{"formula": "Y2Ni2Al", "sg": "Immm", "case": "temperature: 800", "xc": "PET-MAD, by classical dynamics at 300 K", "linear thermal expansivity at 300 K by molecular dynamics using a universal machine-learned force field [×10⁻⁶ K⁻¹]": 13.66}
{"formula": "MnCo3Si4", "sg": "R3", "case": "temperature: 1600", "xc": "PET-OMat, by classical dynamics at 300 K", "linear thermal expansivity at 300 K by molecular dynamics using a universal machine-learned force field [×10⁻⁶ K⁻¹]": 11.4}
{"formula": "Nb₄Pd₅", "sg": "#139", "case": "temperature: 1600", "xc": "PET-MAD, by classical dynamics at 300 K", "linear thermal expansivity at 300 K by molecular dynamics using a universal machine-learned force field [×10⁻⁶ K⁻¹]": 11.5}